First-principles data

Within r2SCAN+rVV10 shifted to the HSE06 gap, monoclinic US₂I₂ (space group No. 12) is found to have a long-wavelength refractive index of 2.17, a high-frequency relative permittivity of 4.70, an optical constant n at 589 nm of 2.27, a zero-frequency electronic birefringence Δn(0) of 0.137, a birefringence at 589 nm of 0.173 and a direct absorption edge (α = 1 μm⁻¹) of 2.70 eV.
monoclinic KSr(NH₂)₃ (space group No. 14) was studied in DFT-r2SCAN, where its m* of holes at 2° from the c-axis equals 1.0 m_e, its hole effective mass along the b axis equals 4.3 m_e and its m_h* (2° from a*) equals 12 m_e.
Within r2SCAN+rVV10, Pt2Te3 (space group R-3m) is found to have a N_5d(E_F) of Pt in states/(eV·Pt atom) of 0.16, a N_5s(E_F) of Te in states/(eV·Te atom) of 0.015 and a N_5p(E_F) of Te in states/(eV·Te atom) of 0.28.
orthorhombic Hf₂NiN (space group No. 63) was studied in DFT-r2SCAN, where its per-atom electron population of the occupied Hf(5d) states equals 2.8, its occupied Hf 5d band centre relative to E_F equals -3.36 eV, its per-atom electron population of the occupied Ni(3d) states equals 8.8, its occupied Ni 3d band centre relative to E_F equals -2.71 eV, its per-atom electron population of the occupied N(2p) states equals 4.1 and its occupied N 2p band centre relative to E_F equals -5.56 eV.